First-principles data

[DFT (PBEsol)] Sr2OsZnO6 in C2/m: magnetic moment per atom = 0.20 μB/atom